WC run on cubic nickel silver telluride NiAgTe (space group F-43m), lattice parameters set to NiCuTe values finished: computed VBM–CBM gap = 0.0 eV
MGGAC run on monoclinic Ag2PbTiS2Se2 (space group C2) (remark: doubtful) finished: electron effective mass m* = 0.94 m0
rev-vdW-DF2 run on rhombohedral As2SSe2 (space group R-3m), under biaxial strain of -2.25% in the (0001) plane finished: V/N = 22 Å3/atom
SevenNet-l3i5 (machine-learned potential) run on rhombohedral intermetallic SrIrZn2 (space group R3m), under biaxial strain of -4.5% in the (0001) plane finished: lowest q = 0 optical phonon frequency ν_opt (minus sign if imaginary) = 74.95 cm⁻¹
PET-OMat-S (machine-learned potential) run on monoclinic indium bismuth oxide InBiO4 (space group C2/c) finished: bulk modulus K = 115 GPa
r2SCAN run on orthorhombic niobium vanadium carbide NbV2C (space group Cmcm) finished: electron-phonon mass enhancement parameter λ = 0.244, average distance an electron travels between collisions at 300 K = 8.822 nm
optPBE-vdW run on BaO2 (space group Fm-3m) (remark: doubtful: a missing or small moment may come from starting with too little spin, or none) finished: N(E) within ~0.2 eV of E_F = 3.184 states/eV per atom, mean Fermi velocity ⟨v_F⟩ = 1.083 10⁵ m/s, ΔE relative to I4/mmm = 804.7 meV per atom
MACE-MPA-0 (machine-learned potential) run on tetragonal titanium vanadium cobalt antimonide TiVCo2Sb2 (space group P-4m2) finished: bulk modulus K = 165 GPa
PBEsol run on trigonal intermetallic Mg6Ir2Au (space group P-3m1) finished: bulk modulus K = 87 GPa
r²SCAN-L run on cubic intermetallic Hf3Sn (space group Pm-3m), lattice parameters set to Ti3Sn values finished: N(E) within ~0.2 eV of E_F = 0.880 states/eV per atom, mean Fermi velocity ⟨v_F⟩ = 3.677 10⁵ m/s
HSE06 run on Ta2V2CN (space group P-3m1) finished: bulk modulus K = 263 GPa
WC run on rhombohedral lithium tantalum oxide Li7TaO6 (space group R3) finished: V/N = 9 Å3/atom
HSE06 run on tetragonal ZnGa2SiN4 (space group I-42m) finished: computed VBM–CBM gap = 3.9 eV
rVV10 run on monoclinic nickel gold fluoride NiAu2F8 (space group C2/m) (remark: without LO-TO splitting) finished: top zone-centre optical mode = 556 cm⁻¹
HSE06 run on BeHgSn2As4 (space group I-4) finished: computed E_g^dir = 0.467 eV
PET-OMAD-S (machine-learned potential) run on rhombohedral Ge2SSe (space group R-3m) finished: lowest q = 0 optical phonon frequency ν_opt (minus sign if imaginary) = -86.09 cm⁻¹
r2SCAN run on monoclinic Sr2As2O2TeSe2 (space group C2/m) (remark: doubtful: the cell and its end members may not have kept one structure) finished: mixing energy relative to Sr2As2O2Te3 and Sr2As2O2Se3 in the C2/m structure = 12.42 meV per atom
SevenNet-l3i5 (machine-learned potential) run on tetragonal intermetallic TaVTi4Ga2 (space group I4/mmm) (remark: doubtful: it relaxed to a cell whose proportions differ from the given one's by over 8%) finished: V/N = 16 Å3/atom
PBEsol run on cubic intermetallic Hf2WPt (space group Fm-3m) finished: bulk resistivity at room temperature = 12 μΩ-cm
PBEsol run on Cu2ZnI3Cl (space group Cm) finished: V/N = 28 Å3/atom
PBEsol run on SmIrPt (space group Imma) finished: heat of formation = -0.8 eV per atom
rVV10 run on TeAsF (space group P3m1) (remark: doubtful: it relaxed to a cell whose proportions differ from the given one's by over 8%) finished: V/N = 22 Å3/atom
r2SCAN run on tetragonal intermetallic TiCuAl5 (space group P4/mmm) finished: heat of formation = -0.2 eV per atom
HSE06 run on monoclinic lithium manganese chloride LiMnCl6 (space group C2/m), lattice parameters set to LiTcCl6 values finished: computed VBM–CBM gap = 0.9 eV